DFT results

Y4PtAg [F-43m] by r²SCAN -> volume 26.0 Å³ per atom
La3Cu4Ge2 [C2/m] by r²SCAN -> states at the Fermi level 0.33 per eV per atom
Cu3Ag17 [P1] by r²SCAN -> energy of formation 0.05 eV per atom
Y2CuS4 [P21/c] by HSE06 -> theoretical band gap 2.69 eV